Computed values

Within r2SCAN+U, V3O5F [Amm2] is found to have an E_VBM − E_VBM(opposite spin) of 1.70 eV and a CBM offset between the two spin channels of 1.07 eV. Na3La3PaS8 [R-3m] was studied in r2SCAN+rVV10, where its E_VBM − E_VBM(opposite spin) equals 2.34 eV and its CBM offset between the two spin channels equals 0.08 eV. K4GdNp3O12 [C2/m] was studied in r2SCAN+U, where its E_VBM − E_VBM(opposite spin) equals 1.05 eV and its CBM offset between the two spin channels equals 0.06 eV. Mo(SO4)2 [P-1] was studied in r2SCAN+U+rVV10, where its E_VBM − E_VBM(opposite spin) equals 1.02 eV and its CBM offset between the two spin channels equals 1.21 eV.